Calculations on rhombohedral BiFeO3 (space group R3c) (-1% biaxial strain in the (0001) plane) with MACE-MPA-0 (machine-learned potential) yield a lowest Γ-point phonon frequency excluding acoustic modes (imaginary reported as negative) of 85.25 cm^-1.

Calculations on HfZr4S3Se7 (space group P3m1) (+3% strain along [11-20], no Poisson relaxation) with rVV10 yield a lowest Γ-point phonon frequency excluding acoustic modes (imaginary reported as negative) of 12.28 cm^-1.

Calculations on Cd2Zn3S3Se2 (space group Imm2) ((010) plane strained biaxially by +3%) with DFT-r2SCAN yield a lowest Γ-point phonon frequency excluding acoustic modes (imaginary reported as negative) of 43.95 cm^-1, a ⟨ε∞⟩ of 5.965 and a mean long-wavelength refractive index of 2.442.

Calculations on Ti3S2Se3Te (space group P3m1) (under +5.4% shear between [11-20] and [1-100]) with rVV10 yield a lowest Γ-point phonon frequency excluding acoustic modes (imaginary reported as negative) of 22.02 cm^-1.

Calculations on HI (space group Cmc21) (pressure: 1 GPa) with r2SCAN+D3(BJ) yield a lowest Γ-point phonon frequency excluding acoustic modes (imaginary reported as negative) of 47.45 cm^-1.

Calculations on Sc2Te2Se (space group Cc) (under +1.5% shear between [010] and [001]) with DFT-HSE06 yield a lowest Γ-point phonon frequency excluding acoustic modes (imaginary reported as negative) of 59.76 cm^-1.

Calculations on CaAuO2 (space group C2/m) (with the lattice vectors of SrAuO2) with DFT-PBEsol yield a lowest Γ-point phonon frequency excluding acoustic modes (imaginary reported as negative) of 47.44 cm^-1.

With DFT-r2SCAN, we obtain for NaHgSbS4 (space group I-4) (with the lattice vectors of NaHgPS4) a lowest Γ-point phonon frequency excluding acoustic modes (imaginary reported as negative) of 39.11 cm^-1, a ⟨ε∞⟩ of 4.977, a mean long-wavelength refractive index of 2.231 and a double refraction (ne − no) of -0.051.